DFT results

We ran r2SCAN on Pt₄SiSr₄ [No. 86] and found that its D(E_F) with spin-orbit interaction is 0.46 per eV per atom. We ran r2SCAN on LaNiPtZn [R3m] and found that its D(E_F) with spin-orbit interaction is 0.50 per eV per atom and its cohesive energy including spin-orbit coupling is 4.43 eV per atom. We ran r2SCAN+rVV10 on Cl₂H₄HgN [No. 8] and found that its D(E_F) with spin-orbit interaction is 0.05 per eV per atom. We ran r2SCAN+rVV10 on AsScTeY [No. 160] and found that its D(E_F) with spin-orbit interaction is 0.53 per eV per atom.